Calculated properties

Task: estimate the HSE result for a complex of added F and an N dangling bond (two Si nearest neighbors) in the vicinity of the Si₃N₄/Si(001) interface (in the amorphous Si₃N₄, 1.4 Å away from interface 2) (remark: one site in one model; the site was built around H, so may be tight; a lower structure may be missing; not checked against measurements).
Answer: ΔE_pass (molecular F₂ reference, E_F at Si midgap, negative if exothermic) -0.88 eV and ΔE_pass (from HF, 1/2 H₂ released, E_F at Si midgap, negative if exothermic) 2.02 eV

Task: estimate the HSE result for an N vacancy with added F near the interface of Al2O3 on Al0.25Ga0.75N(0001) (4.0 Å into the Al0.25Ga0.75N from interface 1, the Ga face, (0001), of Al0.25Ga0.75N against Al2O3) (remark: one site in one model; not checked against measurements).
Answer: E_pass (vs. F₂ molecules, E_F at Al₀.₂₅Ga₀.₇₅N midgap, exothermic if negative) -4.82 eV and passivation ΔE (exothermic negative) for reaction with HF giving off 1/2 H₂, Fermi level at gap center of Al₀.₂₅Ga₀.₇₅N -1.92 eV